Simulation summary

ZrN (Fm-3m, cubic), relaxed (110)[1-10] shear, constant hydrostatic P = 4 GPa, stress and strain measured from the pressurized state by DFT-r2SCAN (remark: past the first instability in r2SCAN) -> stiffness of the softest long-wavelength acoustic wave (at 14% shear strain) 58.7 GPa, stiffness of the softest long-wavelength acoustic wave (at 17.5% shear strain) 17.8 GPa
CoSi2 (Fm-3m, cubic), fluorite-type structure, at 2 GPa hydrostatic tension, shear on (001) along [110] with other stresses relaxed, stress and strain relative to the dilated state by DFT-r2SCAN -> stiffness of the softest long-wavelength acoustic wave (at 10.5% shear strain) 17.1 GPa